DFT results

CrFe₄Co₁₀Ge₅ (space group R3̄m) was studied in r2SCAN meta-GGA, where its average Bader volume of Cr equals 9.8 Å3, its average Bader volume of Fe equals 10.3 Å3, its average Bader volume of Co equals 11.3 Å3 and its average Bader volume of Ge equals 13.4 Å3.

Within r²SCAN+rVV10, Cs₂CdZn₂S₄ (space group C2/m) is found to have an electron effective mass along b of 0.25 m₀, a conduction-band effective mass at 9° from [101̄] of 0.28 m₀ and a conduction-band effective mass at 30° from [101] of 0.32 m₀.

Within r²SCAN+rVV10 shifted to the HSE06 gap, C₁₀H₁₂BrNO₂ (space group P2₁) is found to have a photon energy hν at the 1 per micron onset of direct absorption of 4.68 eV, a calculated E_onset − Eg of 0.00 eV, a photon energy hν at the 10 per micron onset of direct absorption of 4.69 eV, an optical absorption coefficient for vertical transitions at a wavelength of 589 nm of 0.00 per μm and an ideal solar cell efficiency for a 0.5 μm thick absorber with direct absorption only of 0.0 %.

Cs2KRuCl6 (space group Fm-3m) was studied in r²SCAN+rVV10, where its m(Ru) equals 0.74 μ_B.

Within r2SCAN meta-GGA, BaMgAlSn₂ (space group I4̄m2) is found to have a cell volume per atom of 28 Å3/atom.

Within r2SCAN meta-GGA, Sr₃CuAu₃ (space group C2/m) is found to have a heat of formation of -0.7 eV/atom.

YSc₃ (space group P6₃/mmc) was studied in r2SCAN meta-GGA, where its interband imaginary permittivity ε″ at 3 eV equals 9.1 and its interband imaginary permittivity ε″ at 5 eV equals 4.7.

Rb2AgLuF6 (space group I4/m) was studied in r2SCAN meta-GGA, where its Pugh's ductility index (B/G) equals 6.35, its vl equals 3.24 km/s, its transverse sound velocity equals 1.17 km/s, its average acoustic velocity equals 1.33 km/s, its Debye temp. equals 150 K and its minimum lattice thermal conductivity equals 0.45 W/m-K.